[harmonic transition-state theory on RPBE//rev-vdW-DF2] HI* → H* + I* on CH₃-precovered Ru(0001) (6.9 CH₃/nm²), A = 1.02 nm² (remark: the saddle has no imaginary mode on a rigid slab; any barrier to entering the layer is left out; the saddle is mainly another motion than the bond's breaking): log10 of the reactive sticking coefficient at 300 °C, neglecting site blocking by the layer = -10.5